DFT results

According to r2SCAN+rVV10, tetragonal As5 Ca8 I1 [I-4, tetragonal] has a hole mass (in the ab plane) of 0.60 m_e and a hole mass (along c) of 0.87 m_e.
According to r2SCAN+rVV10, rhombohedral Ca2 Cl6 Li1 Tl1 [R3, rhombohedral] has a hole mass (in the ab plane) of 4.9 m_e and a hole mass (along c) of 3.0 m_e.
According to r2SCAN+rVV10, tetragonal Br2 I4 Pt1 Rb2 [I4/mmm, tetragonal] has a hole mass (in the ab plane) of 0.53 m_e and a hole mass (along c) of 32 m_e.
According to r2SCAN+rVV10, triclinic C5H10BrN3O [P-1, triclinic] has a hole mass (at 3° from a) of 6.6 m_e, a hole mass (at 16° from the normal to the ac plane) of 13 m_e and a hole mass (at 20° from [01−1]) of 17 m_e.
At the r2SCAN+rVV10 level, monoclinic I6 Te1 Tl2 [P21/c, monoclinic] shows a hole mass (at 14° from the normal to the ab plane) of 0.91 m_e, a hole mass (along b) of 1.4 m_e and a hole mass (at 14° from a) of 2.8 m_e.
At the r2SCAN+rVV10 level, triclinic C14H26N2O12Zn [P-1, triclinic] shows a hole mass (at 16° from [01−1]) of 10 m_e and a hole mass (at 24° from the normal to the ac plane) of 14 m_e.
At the r²SCAN level, tetragonal Ca1 H1 Mn1 P1 [P4/nmm, tetragonal] shows a hole mass (in the ab plane) of 1.1 m_e and a hole mass (along c) of 1.1 m_e.
At the r²SCAN level, rhombohedral F1 Si1 Sr1 [R-3m, rhombohedral] shows a hole mass (in the ab plane) of 3.2 m_e and a hole mass (along c) of 0.59 m_e.
At the r²SCAN level, tetragonal F5 O1 Rb2 V1 [I4mm, tetragonal] shows a hole mass (in the ab plane) of 26 m_e and a hole mass (along c) of 14 m_e.
At the r²SCAN level, tetragonal Al1 Ga1 Li2 S4 [I-4, tetragonal] shows a hole mass (in the ab plane) of 1.4 m_e and a hole mass (along c) of 1.0 m_e.
According to r2SCAN+rVV10, tetragonal Cu1 P1 Se4 Tl2 [I-4, tetragonal] has a hole mass (in the ab plane) of 0.48 m_e and a hole mass (along c) of 4.7 m_e.
According to r2SCAN+U+rVV10, triclinic Cl8 Cu2 K1 Mo1 [P-1, triclinic] has a hole mass (at 7° from c) of 3.8 m_e, a hole mass (at 7° from a) of 11 m_e and a hole mass (at 8° from the normal to the ac plane) of 33 m_e.
At the r2SCAN+U+rVV10 level, monoclinic Cl6 Cr1 Tl1 Y1 [C2, monoclinic] shows a hole mass (at 4° from [10−1]) of 4.9 m_e and a hole mass (along b) of 26 m_e.
At the r2SCAN+rVV10 level, FrYSe2 [R-3m] shows a hole mass (in the ab plane) of 0.60 m_e and a hole mass (along c) of 4.3 m_e.
At the r2SCAN+rVV10 level, BaSn2P2 [P42mc] shows a hole mass (in the ab plane) of 0.52 m_e and a hole mass (along c) of 2.6 m_e.
According to r2SCAN+rVV10, monoclinic In4 Mn1 S8 Zn1 [Cm, monoclinic] has a hole mass (along b) of 0.77 m_e and a hole mass (along c) of 10 m_e.